According to DFT-r2SCAN, LaAl2Si2 (P-3m1) has a crystallographic density Dx of 3.80 g cm⁻³, a formation energy with respect to competing phases of -7 meV per atom, an atomization energy per atom of 4.55 eV per atom and an electronic DOS g(EF) of 0.36 per eV per atom. At the r²SCAN+rVV10 level, K1 Rb1 Te2 (#189) shows a crystallographic density Dx of 3.55 g cm⁻³, a formation energy with respect to competing phases of 28 meV per atom and an atomization energy per atom of 2.69 eV per atom. At the r²SCAN+rVV10 level, K2 Mg1 Sn1 Te4 (#121) shows a crystallographic density Dx of 4.50 g cm⁻³, a formation energy with respect to competing phases of -26 meV per atom and an atomization energy per atom of 3.06 eV per atom. According to r²SCAN+U, SnW7Si16O48 (C2) has a crystallographic density Dx of 4.91 g cm⁻³ and a formation energy with respect to competing phases of 80 meV per atom. According to DFT-r2SCAN, La6 Mo1 O12 (#148) has a crystallographic density Dx of 6.13 g cm⁻³, a formation energy with respect to competing phases of 8 meV per atom and an atomization energy per atom of 6.77 eV per atom. According to r²SCAN+rVV10, tetragonal CdP2 has a crystallographic density Dx of 4.18 g cm⁻³, a formation energy with respect to competing phases of -30 meV per atom and an atomization energy per atom of 2.98 eV per atom. When CdP2 (α, Pna21) is measured, the density is 4.19 g/cm³ (single crystal, directly measured density). At the r²SCAN+rVV10 level, O13 Ti8 (#148) shows a crystallographic density Dx of 4.11 g cm⁻³, a formation energy with respect to competing phases of 51 meV per atom and an atomization energy per atom of 6.87 eV per atom. According to DFT-r2SCAN, Cl1 Cu3 S3 Te1 (#160) has a crystallographic density Dx of 4.68 g cm⁻³, a formation energy with respect to competing phases of 27 meV per atom and an atomization energy per atom of 3.31 eV per atom. According to DFT-r2SCAN, ScZr9Al2 (P4/mmm) has a crystallographic density Dx of 5.83 g cm⁻³, a formation energy with respect to competing phases of 39 meV per atom, an atomization energy per atom of 5.37 eV per atom and an electronic DOS g(EF) of 1.04 per eV per atom. According to DFT-r2SCAN, Ga9 Gd3 Ni2 (#71) has a crystallographic density Dx of 8.20 g cm⁻³, a formation energy with respect to competing phases of 34 meV per atom, an atomization energy per atom of 3.95 eV per atom and an electronic DOS g(EF) of 0.31 per eV per atom. At the r²SCAN+rVV10 level, Cu1 Hg1 In1 Te3 (#8) shows a crystallographic density Dx of 6.72 g cm⁻³, a formation energy with respect to competing phases of 4 meV per atom, an atomization energy per atom of 2.78 eV per atom and an electronic DOS g(EF) of 0.00 per eV per atom. At the DFT-r2SCAN level, Ga2 Mg1 N4 Sn1 (#121) shows a crystallographic density Dx of 5.59 g cm⁻³, a formation energy with respect to competing phases of 44 meV per atom and an atomization energy per atom of 4.26 eV per atom. At the DFT-r2SCAN level, B4 W1 (#194) shows a crystallographic density Dx of 8.24 g cm⁻³, a formation energy with respect to competing phases of 437 meV per atom, an atomization energy per atom of 6.36 eV per atom and an electronic DOS g(EF) of 0.39 per eV per atom. At the r²SCAN+rVV10 level, Ir1 Lu2 (#62) shows a crystallographic density Dx of 13.52 g cm⁻³, a formation energy with respect to competing phases of 13 meV per atom, an atomization energy per atom of 6.40 eV per atom and an electronic DOS g(EF) of 1.05 per eV per atom. According to r²SCAN+rVV10, ZrSI (Pmmn) has a crystallographic density Dx of 4.99 g cm⁻³, a formation energy with respect to competing phases of 1 meV per atom, an atomization energy per atom of 5.05 eV per atom and an electronic DOS g(EF) of 0.35 per eV per atom. At the DFT-r2SCAN level, wolframite-type ScTaO4 shows a crystallographic density Dx of 6.89 g cm⁻³, a formation energy with respect to competing phases of -72 meV per atom and an atomization energy per atom of 7.35 eV per atom. At the r²SCAN+rVV10 level, Cl2 Ge1 Te1 (#52) shows a crystallographic density Dx of 3.56 g cm⁻³, a formation energy with respect to competing phases of 36 meV per atom and an atomization energy per atom of 3.00 eV per atom. According to DFT-r2SCAN, NaHf4N5 (I4/m) has a crystallographic density Dx of 11.57 g cm⁻³, a formation energy with respect to competing phases of 21 meV per atom, an atomization energy per atom of 6.79 eV per atom and an electronic DOS g(EF) of 0.20 per eV per atom. According to DFT-PBEsol, Fe1 Sn2 Zr6 (#189) has a crystallographic density Dx of 7.49 g cm⁻³, a formation energy with respect to competing phases of -9 meV per atom and an electronic DOS g(EF) of 1.23 per eV per atom. According to DFT-r2SCAN, F48 In7 Na1 Nb8 (#148) has a crystallographic density Dx of 3.40 g cm⁻³, a formation energy with respect to competing phases of 23 meV per atom and an atomization energy per atom of 4.77 eV per atom. According to DFT-r2SCAN, Cu1 K2 Te4 V1 (#70) has a crystallographic density Dx of 4.31 g cm⁻³, a formation energy with respect to competing phases of 4 meV per atom and an atomization energy per atom of 3.14 eV per atom. At the DFT-r2SCAN level, Ga2 P1 Sb1 (#122) shows a crystallographic density Dx of 5.03 g cm⁻³, a formation energy with respect to competing phases of 37 meV per atom and an atomization energy per atom of 3.25 eV per atom. According to DFT-r2SCAN, LuGaO3 (P63cm) has a crystallographic density Dx of 8.23 g cm⁻³, a formation energy with respect to competing phases of 12 meV per atom and an atomization energy per atom of 6.13 eV per atom. Measurements on LuGaO3 (phase not stated) find a density of 8.8 g/cm³. At the DFT-r2SCAN level, BiNbO4 (Pnna) shows a crystallographic density Dx of 7.24 g cm⁻³, a formation energy with respect to competing phases of -38 meV per atom and an atomization energy per atom of 5.65 eV per atom. Experimentally, BiNbO4 (phase not stated) has a density of 7.297 g/cm³ (from XRD lattice parameters).